{"compound": "Sc6PtSe2", "space_group": "P-62m", "method": "PBEsol", "mean atomic volume [Å³/atom]": 19.5}